Computed values

Task: estimate the r2SCAN+D4 result for the (11-20) surface of Al2PAs (R-3m) (7.2 Å film).
Answer: valence band maximum below the vacuum level 4.87 eV

Q: What does r²SCAN give for a thin (11-20)-oriented layer of In2CuNi2 (about 8 Å thick (on the ordered crystal's own axes), with Ag for the outermost In)?
A: The calculated electronic band gap is 0.00 eV.

Q: What does MACE-MPA-0+D3(BJ) (machine-learned potential) give for an As dopant on a Sb site (As_Sb) (site 1 of 3) in ordered InP0.625Sb0.375 (Pm, monoclinic) (1 in 6)?
A: The ΔE_sub is -0.51 eV.

Q: What does GGA-PBEsol give for neutral antisite Y on the Ir sublattice (Y_Ir) in RhIrY2 (P4/mmm, tetragonal) (32-atom cell, from the pure elements)?
A: The formation energy is 2.54 eV.

Task: estimate the r²SCAN result for a Pt2RhB(100) slab (Pmmn, orthorhombic) (4.2 Å film).
Answer: average nearest-neighbor distance 2.044 Å, distance between the top and bottom atomic planes of the slab 2.756 Å and minimum interatomic distance 1.845 Å

Task: estimate the GGA-PBEsol result for neutral antisite Pd on the Ir sublattice (Pd_Ir) (4-fold site) in Ga4PdIr3Y2 (P-4m2, tetragonal) (30-atom cell).
Answer: density of states within about 0.4 eV of the Fermi energy 0.567 states/eV per atom

Q: What does mBEEF give for a Te dopant on an As site (Te_As) (site 2 of 2) in Ga5N2PAs2 (R3m, rhombohedral) (1 in 8) (remark: doubtful: it includes the strain energy of another functional's geometry)?
A: The ΔE_sub is 1.03 eV.

Task: estimate the LDA (VWN) result for Cu5Sc (F-43m, cubic).
Answer: density of states within about 0.4 eV of the Fermi energy 0.537 states/eV per atom

Q: What does GGA-PBEsol give for WVSi4 (P4/mmm, tetragonal)?
A: The density of states within about 0.2 eV of the Fermi energy is 0.311 states/eV per atom.

Task: estimate the HSE result for Sn2LiCl5 (P1, triclinic).
Answer: calculated electronic band gap 3.22 eV

Task: estimate the r²SCAN result for Zn3BeO4 (Pmn2_1, orthorhombic).
Answer: calculated max. energy gap near E_F 2.215 eV and calculated energy gap between occupied and unoccupied states 2.215 eV

Q: What does HISS give for LuYSi2 (Pm, monoclinic)?
A: The calculated electronic band gap is 0.00 eV.